Computed values

Calculations on Cu(O₂)F (Pmn2₁, #31) with r²SCAN yield a B/G ratio of 3.03, a longitudinal wave velocity of 5.39 km s⁻¹, a transverse sound velocity of 2.58 km s⁻¹, an average sound speed v_avg of 2.90 km s⁻¹, a T_Debye of 397 K and a minimum phonon thermal conductivity of 1.2 W m-1 K-1.
Calculations on Pd7SnSi2 (I4/mmm) with HSE yield a calculated energy band gap of 0.00 eV.
Calculations on the La-Zn compound LaZn₄ (I4/mmm, #139) with r²SCAN yield a calculated energy band gap of 0.00 eV.
Calculations on Co4AmO8 (C2/m) with r2SCAN+U yield a formation enthalpy of -1.53 eV per atom.
With r2SCAN+rVV10 shifted to the HSE06 gap, we obtain for C₁₄H₉Cl₂N (P1̄, #2) a real part of the refractive index at 589 nm with the electric field 32° off the b axis of 1.61, a principal refractive index at 589 nm (19° from a) of 2.07 and a principal index of refraction at λ = 589 nm with vibration direction 27° from c of 2.39.
Calculations on the Hf-Co-Ru-In compound HfCoRuIn (F4̄3m, #216) with r²SCAN yield an atomic volume of 15.9 Å³ per atom.
Calculations on the V-Mn-Ru-Rh compound VMnRuRh (F4̄3m, #216) with r²SCAN yield a number of electrons in occupied 4d states per Rh atom of 8.3 and a band center ε_4d − EF of occupied Rh states of -3.43 eV.
Calculations on BaPdIn (P213) with r²SCAN yield a number of electrons in occupied 5p states per Ba atom of 6.0, a band center ε_5p − EF of occupied Ba states of -14.08 eV, a number of electrons in occupied 4d states per Pd atom of 9.5, a band center ε_4d − EF of occupied Pd states of -2.91 eV, a number of electrons in occupied 5s states per In atom of 1.5 and a band center ε_5s − EF of occupied In states of -5.34 eV.